ωB97M-V//r2SCAN+rVV10 predicts that HBr adsorbed on hydroxylated anatase TiO2(001), with 4.7 terminal OH per nm² (coverage 0.78 per nm², reacted: split into Br (unbound) and H (on O), 1 Br-H bond opened) (remark: not checked against measurements; the real surface's reconstruction is left out; other products may be lower) has a reactive adsorption energy from the gas (negative if exothermic) of -0.38 eV.